The (0001) surface of ZnAl (R-3m) was studied in the study of adsorption in HSE06+D4 (starting from r²SCAN's structures), where its ΔE_ads of Cl (HSE06-D4) equals -0.85 eV.